Calculated properties

Crystal & Case & Method & d_min(In-In) in the cluster [Å] & Distance to the nearest surface N atom [Å] & Cluster net charge from Bader analysis [e] & sum of the Hirshfeld spin moments of the cluster atoms [μB] & E_adh (vs. isolated cluster at its as-adsorbed geometry, positive if bound) [eV] \\
\hline
6-atom indium nucleus on the clean ZrN(100) surface & lowest-energy flat-lying configuration & r²SCAN+rVV10 & 3.19 & 2.41 & -0.84 & 0.0 & 9.35 \\